DFT results

r2SCAN on HSE06 geometries gives a W-for-Hf substitution next to a N-for-O substitution (W_Hf–N_O) in HfZrO4 (#7) (polar orthorhombic phase, Hf and Zr in alternate (001) planes, charge -1, spin 1, on the O site with 2 Hf and 2 Zr at a mean 2.19 Å, about C1 symmetry, nucleus: W with 1 N at 2.05 Å and 6 O at 2.06 to 2.30 Å, part of the defect and with the most spin) (remark: transition-metal guests' couplings missed their lab check; the orbital term is left out, and may be large; the isotropic part lacks core polarization; in a test radical the isotropic part was over 25% off the all-electron value) an axial ¹⁸³W hyperfine coupling b (A∥ = a + 2b) of 7.48 MHz.